According to DFT (r2SCAN), the W_Mo–F_Mo pair (with F off-center) in cubic Mo (Im-3m) (2.35 Å pair in a 108-site cell, parent sites 2.73 Å apart, 1 host atom common to both first shells, F–Mo coordination number 4) has a relaxation volume difference ΔΩ_rel (pair minus sum of isolated defects) of -0.1 Å3, a maximum host-atom displacement of 0.07 Å, a net Bader charge of tungsten of -0.03 e, a nearest W–Mo separation of 2.66 Å, a displacement of W from the ideal lattice site of 0.07 Å and a net Bader charge of fluorine of -0.80 e.

At the DFT (r2SCAN) level, the F-O pair (F off-centre on a vacant Si site and O off-centre on a vacant Ni site) in NiSi (Pnma) (MnP type structure, 96-site supercell, 4.47 Å apart, on lattice sites 4.04 Å apart, sharing no host neighbours, F beside 3 Ni, O beside 3 Si) shows a relaxation volume difference ΔΩ_rel (pair minus sum of isolated defects) of -0.4 Å3, a maximum host-atom displacement of 0.31 Å, a net Bader charge of fluorine of -0.74 e, a nearest F–Ni separation of 2.04 Å, a displacement of F from the ideal lattice site of 0.58 Å and a net Bader charge of oxygen of -1.73 e.